Compound	Symmetry	System	Method	Calculated energy band gap [eV]
Mg3Cd2HgTe6	Cm	-3% uniaxial strain along [100]	DFT (r2SCAN)	1.34
cubic KCdF3	Pm-3m	-	hybrid DFT (HSE06)	5.07